crystal  case  method  remark  Hf 4f7/2 binding energy (referenced to the vacuum level of the adsorbate-free surface, calibrated to one measured line) [eV]
hydroxylated (001) surface of monoclinic HfO₂ with 7.6 bridging OH groups per nm²  surface Hf atom (bonded to 6 O, and to N of the adsorbate; 1.0 Å below the adsorbate-free surface's top heavy atom) beside reacted Hf(NMe2)4 (turned into C8H25HfN4 (with H from the slab, on Hf and O)), at a coverage of 0.95/nm²  HSE06 ΔSCF on r²SCAN+rVV10 geometries  its lab check passed, but had no case like this; its calibration, in a metal, may not carry over; other products may be lower; less sure for a transition metal in a compound  21.47